First-principles data

According to r2SCAN+rVV10, Fm-3m CaSe(100) on R-3 CaPtF6(11-20) has an interface separation energy of 0.81 J m-2, a shortest interatomic distance across the interface of 2.11 angstrom and an interfacial dipole energy of -2.04 eV.